crystal, space group, system, functional, substitution energy [eV]
InGaS₃, P6₁, "substitutional Zn on the Ga site (ZnGa), site fraction 1/6", r²SCAN, 1.60